DFT results

At the r²SCAN level, a (100)-oriented surface of MgPtSi (Pnma) (top layer Mg, then Pt) shows an isotropic part of the surface stress tensor (positive for tension) of 2.1 N/m. According to r2SCAN with HSE06 band edges, nickel incorporated on the zirconium sublattice in CaZr2TeO8 (Cmmm) has a FWHM at 300 K of the luminescence from electron capture by a centre of charge -1 of 0.69 eV.